First-principles data

monoclinic La2BiRhO6 (space group P21/c, monoclinic) by r2SCAN shifted to the HSE06 gap+SOC -> refractive index at long wavelengths 2.51, electronic permittivity 6.29, refractive index at 589 nm 2.73, birefringence at long wavelengths 0.101, birefringence at 589 nm 0.135, onset of direct absorption at 1 per μm 2.61 eV
monoclinic Cu2S2O7 (space group C2/c, monoclinic) by r²SCAN -> electron density of states mass 0.76 m_e, effective density of conduction states at 300 K 1.7e+19 per cm³, distance to the next conduction band 1.30 eV, hole mass 6.9 m_e, hole density of states mass 7.2 m_e, effective density of valence states at 300 K 4.8e+20 per cm³
tetragonal Li4PaS5 (space group I4/m, tetragonal) by HSE06 -> computed band gap 0.0 eV
tetragonal MgVRhIr (space group P4mm, tetragonal) by r²SCAN -> quadrupole coupling size (V) 0.853 MHz, highest NQR line (V) 0.183 MHz, field gradient Vzz (Rh) 5.41 ×10²¹ V/m², field gradient's asymmetry (Rh) 0.00
trigonal Hg3MnO2F6 (space group P-3m1, trigonal) by r2SCAN+U+rVV10 -> mean electron mass 0.94 electron masses
tetragonal Ti4CuAu3 (space group P4mm, tetragonal) by r²SCAN -> states at the Fermi level per eV per atom of its element (Ti 3d) 0.66, states at the Fermi level per eV per atom of its element (Cu 3d) 0.061, states at the Fermi level per eV per atom of its element (Au 5d) 0.049
monoclinic La5BiS4 (space group C2/m, monoclinic) by r2SCAN+rVV10 -> absorption of a small sphere in water (400 to 700 nm) 20 μm²/μm³, absorption of a small sphere in water (700 to 1350 nm) 22 μm²/μm³
monoclinic K2TlUTe4 (space group P2/m, monoclinic) by r2SCAN+rVV10 -> mean Bader charge (K) 0.79 e, mean Bader charge (Tl) 0.47 e, mean Bader charge (U) 1.78 e, mean Bader charge (Te) -0.96 e
monoclinic C12H18CdN2O6 (space group C2/c, monoclinic) by r2SCAN+rVV10 -> energy above hull 200 meV/atom, cohesive energy 4.54 eV/atom, density 2.01 g/cm³
orthorhombic LaY2Co (space group Cmcm, orthorhombic) by r²SCAN -> plasma frequency 2.08 eV, rms Fermi velocity 2.10 ×10⁵ m/s, resistivity times mean free path 26.0 ×10⁻¹⁶ Ω m², lowest plasma frequency 1.75 eV, highest plasma frequency 2.33 eV, resistivity times mean free path along best axis 21.4 ×10⁻¹⁶ Ω m²
orthorhombic NaCrPaS4 (space group Imma, orthorhombic) by r²SCAN -> states at Fermi level with spin-orbit coupling 0.42 per eV per atom
Rb2LiFeCl6 (space group Fm-3m) by r2SCAN+U -> energy of formation -1.8 eV per atom
MoPd3 (space group R-3m) by r²SCAN -> shear modulus 54.4 GPa, Young's modulus 150 GPa, Poisson ratio 0.38, density 11.5 g/cm³, hydrostatic bulk modulus 207 GPa, universal anisotropy index 3.1
monoclinic CuPaBO5 (space group C2/c, monoclinic) by r²SCAN -> net moment 0.0 μB per atom
tetragonal La2YZnO (space group P4/mmm, tetragonal) by r²SCAN -> interband ε2 (3 eV) 6.6, interband ε2 (5 eV) 5.7
Sr2FeScO5 (space group Cmc21) by r2SCAN+U -> shear modulus 62.0 GPa, Young's modulus 157 GPa, Poisson ratio 0.26, density 4.91 g/cm³, hydrostatic bulk modulus 108 GPa, universal anisotropy index 0.22
orthorhombic Mg6ZnGa2 (space group Immm, orthorhombic) by r²SCAN -> permittivity at 633 nm (ε1) 3.7, permittivity at 633 nm (ε2) 4.3
tetragonal SrCa2InO (space group P4/mmm, tetragonal) by r2SCAN+rVV10 -> states at the Fermi level per eV per atom of its element (Sr 4d) 0.66, states at the Fermi level per eV per atom of its element (Ca 3d) 0.28, states at the Fermi level per eV per atom of its element (In 5s) 0.014, states at the Fermi level per eV per atom of its element (In 5p) 1.15, states at the Fermi level per eV per atom of its element (O 2p) 0.010
monoclinic Na3Sc2USe6 (space group C2/m, monoclinic) by r²SCAN -> electron mass (along b) 0.48 m_e, electron mass (at 9° from a) 0.51 m_e, electron mass (at 9° from the normal to the ab plane) 1.0 m_e
Ca5Pt4Au (space group P4/mmm) by r²SCAN -> states at the Fermi level 0.19 per eV per atom
Ca2Ag3Sn (space group Fmmm) by r²SCAN -> mean Bader basin volume (Ca) 14.8 Å³, mean Bader basin volume (Ag) 27.4 Å³, mean Bader basin volume (Sn) 33.3 Å³
MoCo2B4 (space group Immm) by r²SCAN -> unscreened plasma energy of free electrons 3.94 eV, least unscreened plasma energy over polarisations 3.33 eV, sunlight absorbed by an opaque piece 44 %, daylight through a 10 nm film 20 %, width of hyperbolic range 0.00 eV, mean interband ε2 from 800 to 2500 nm 34
tetragonal ordered CuGa0.5Al1.5 (space group P-4m2, tetragonal) by r²SCAN -> elastic constant (C11) 186 GPa, elastic constant (C12) 54.9 GPa, elastic constant (C13) 74.4 GPa, elastic constant (C33) 167 GPa, elastic constant (C44) 67.2 GPa, elastic constant (C66) 47.0 GPa
tetragonal SrPt2B2C (space group I4/mmm, tetragonal) by r²SCAN -> mean Bader charge (Sr) 1.45 e, mean Bader charge (Pt) -0.55 e, mean Bader charge (B) 1.01 e, mean Bader charge (C) -2.38 e